Simulation summary

We ran hybrid DFT (HSE06) on SrP3 (space group C2/m) and found that its calculated smallest direct gap is 1.527 eV.

We ran hybrid DFT (HSE06) on ScGaAl2N4 (space group Cmmm) (pressurized to 4 GPa) and found that its calculated smallest direct gap is 3.589 eV.

We ran rev-vdW-DF2 on GaAl2BP4 (space group R3m) (under biaxial strain of +2.4% in the (0001) plane, other dimensions fixed) and found that its calculated smallest direct gap is 0.808 eV.

We ran hybrid DFT (HSE06) on argutite (GeO2) (+2% strain applied along the [110] axis) and found that its calculated smallest direct gap is 3.654 eV. Experiment gives unstrained GeO2 (rutile, P42/mnm) a band gap of 4.68 eV.

We ran hybrid DFT (HSE06) on Fr2LuInI6 (space group Fm-3m) and found that its calculated smallest direct gap is 3.301 eV.

When Zn2GeO4 (space group Pbam) is calculated with DD-RSH-CAM, the calculated smallest direct gap is 5.067 eV. As measured, Zn2GeO4 (R-3) has a band gap of 4.68 eV.

We ran mBJ on GaAlB2P4 (space group Pm) ((100) plane strained biaxially by -2.4%) and found that its calculated smallest direct gap is 0.989 eV.

We ran SOGGA11 on Fr2ScInI6 (space group Fm-3m) (lattice fixed to that of Fr2YInI6) and found that its calculated smallest direct gap is 2.657 eV.

When BaYSe2F (space group P4/mmm) ((001) plane strained biaxially by -3%) is calculated with r²SCAN+D3(BJ), the calculated smallest direct gap is 2.181 eV.

We ran mBJ on NaLiZrSe3 (space group C2/m) (under biaxial strain of +1.6% in the (001) plane, other dimensions fixed) and found that its calculated smallest direct gap is 1.944 eV.

When TaAsO5 (space group P4/nmm) is calculated with DSH, the calculated smallest direct gap is 7.423 eV.

When Ga4Te3Se (space group P3m1) is calculated with DFT (LDA) (remark: doubtful: the gap is so narrow that the bands may be crossed or inverted), the calculated smallest direct gap is 0.245 eV.

When In5P2Sb3 (space group Imm2) is calculated with DFT (r2SCAN) (remark: doubtful: the gap is so narrow that the bands may be crossed or inverted), the calculated smallest direct gap is 0.051 eV.

We ran GW (G₀W₀@HSE06) on diamond (C) and found that its calculated smallest direct gap is 7.822 eV. Measurements on it find a smallest direct gap of 7.0 eV (diamond, approximate, optical spectrum threshold).

When RuSn4P4 (space group P1) is calculated with DFT (r2SCAN), the calculated smallest direct gap is 0.917 eV.

We ran B3PW91 on B5N3PAs (space group Imm2) and found that its calculated smallest direct gap is 1.811 eV.

We ran hybrid DFT (HSE06) on Cs2PbBr6 (space group Fm-3m) (lattice fixed to that of Cs2TiBr6) and found that its calculated smallest direct gap is 1.387 eV.

We ran DFT-PBEsol on NbN (space group I41md) (+2.4% biaxial strain in the (001) plane, other dimensions held) and found that its calculated smallest direct gap is 0.489 eV.

When GaAl3N2P2 (space group P3m1) (under biaxial strain of +4.5% in the (0001) plane, other dimensions fixed) is calculated with hybrid DFT (HSE06), the calculated smallest direct gap is 0.318 eV, the energy relative to the unstrained cell is 47.09 meV/atom and the mean in-plane stress, positive in tension is 10.00 GPa.

We ran DFT-PBEsol on BiSbOS2 (space group Ima2) (lattice fixed to that of YBiOS2) and found that its calculated smallest direct gap is 1.202 eV.

When PdAs2 (space group C2/c) is calculated with hybrid DFT (HSE06), the calculated smallest direct gap is 0.932 eV.

When Mg4SeTe3 (space group R3m) (under biaxial strain of -2.4% in the (0001) plane, other dimensions fixed) is calculated with evGW0@r²SCAN, the calculated smallest direct gap is 3.691 eV.

We ran hybrid DFT (HSE06) on SrSbH (space group R3m) and found that its calculated smallest direct gap is 2.153 eV.

When Ge3Si7 (space group R3m) ((0001) plane strained biaxially by +1.5%) is calculated with hybrid DFT (HSE06), the calculated smallest direct gap is 1.454 eV, the energy relative to the unstrained cell is 6.244 meV/atom and the mean in-plane stress, positive in tension is 3.118 GPa.

When CuInZrSe3 (space group P21/m) is calculated with SCAN+rVV10, the calculated smallest direct gap is 0.400 eV.

When RbNa2P (space group Fm-3m) is calculated with DD-RSH-CAM, the calculated smallest direct gap is 1.652 eV.

We ran evGW@r²SCAN on Li2BeSi (space group F-43m) and found that its calculated smallest direct gap is 1.508 eV.

We ran rev-vdW-DF2 on BeCu2SnSeS3 (space group P1) and found that its calculated smallest direct gap is 0.371 eV.

We ran DD-r²SCANH+SOC on Au2BrI (space group P-421m) (+1% strain applied along the [110] axis) and found that its calculated smallest direct gap is 2.804 eV.

When pyrite-type SiN2 is calculated with PBE0, the calculated smallest direct gap is 8.144 eV.

We ran TM on ferroselite (FeSe2) (pressurized to 2 GPa) and found that its calculated smallest direct gap is 1.199 eV.

We ran DD-PBE0 on CaCdHgF6 (space group Imm2) (on the lattice of SrCaHgF6) and found that its calculated smallest direct gap is 6.601 eV.